First-principles data

Li2TaNbO6 (R-3), (0001) in-plane biaxial strain of +2.4%, no out-of-plane cell relaxation by PW91 -> calculated E_gap 2.64 eV
Pd3Cu3Sn2 (R3m) by PW91 -> calculated E_gap 0.00 eV
HCdOF (P63mc) by GW (G0W0@PBE) -> calculated E_gap 4.23 eV
LuTaO4 (P-4m2), at 4 GPa by GW (G0W0@PBE) (remark: doubtful: the step to a band edge, which was taken from another method's bands, may not hold here) -> calculated E_gap 2.17 eV
Cs2Ba2Cl3I3 (Pmmm) by HSE06@PBE -> calculated E_gap 4.68 eV
K2TlGaBr6 (Fm-3m) by HSE06@PBE -> calculated E_gap 1.75 eV
La2NiAlO6 (R-3) by DFT-PBE -> calculated E_gap 0.00 eV
GaN (gallium nitride) (P6_3/mmc) by DFT-PBE -> calculated E_gap 1.10 eV; vs measured: GaN (wurtzite, P63mc): band gap = 3.42 eV (300 K)
Sn2Ge2SSe3 (Pm), under 4.5 GPa pressure by rev-vdW-DF2 -> calculated E_gap 0.16 eV
ZrTiSe4, two-dimensional crystal, biaxially strained in plane by +0.5% by DFT-PBEsol -> calculated E_gap 0.00 eV
HfSn3Se8 (P-3m1), (0001) biaxial strain, ε = -3.6% by HSE06@PBE (remark: doubtful: the step to a band edge, which was taken from another method's bands, may not hold here) -> calculated E_gap 0.46 eV
Li6LaYBi4 (P2/m) by AM05 -> calculated E_gap 0.00 eV
Sn5SiGe6 (P3m1) by DFT-PBEsol -> calculated E_gap 0.00 eV
LiAuIn2Se4 (I-4) by HSE06@PBE -> calculated E_gap 1.05 eV
Mo2SSe3, two-dimensional crystal, +1% uniaxial strain along the shortest lattice vector by DFT-PBEsol -> calculated E_gap 1.46 eV
Bi2TeSe (P3m1) by r²SCAN+rVV10 (remark: doubtful: the gap is so narrow that the bands may be crossed or inverted) -> calculated E_gap 0.05 eV
W3O5Se4 (Amm2) by DFT (LDA) -> calculated E_gap 0.00 eV
Nb3Mo3NiAl (Pmm2) by vdW-DF-C09 -> calculated E_gap 0.00 eV
wurtzite magnesium oxide (P6_3mc) by GW (G0W0@LDA) -> calculated E_gap 5.84 eV; vs measured: MgO (phase not stated): band gap = 7.8 eV (bulk value, approximate)
Ga4Al2P5As (Cm) by HSE06@PBE -> calculated E_gap 2.16 eV
Ni3In5Al (P3m1) by PW91 -> calculated E_gap 0.00 eV
BaMnO3 (R3m), +3% biaxial strain in the (0001) plane by hybrid DFT (HSE06) -> calculated E_gap 3.15 eV
Ga3PAs2 (P3m1) by HSE03 -> calculated E_gap 1.55 eV
CdInTeSe (P4/mmm), uniaxial strain ∥ [110]: +4.5%, transverse dimensions constant by DFT-PBE -> calculated E_gap 0.00 eV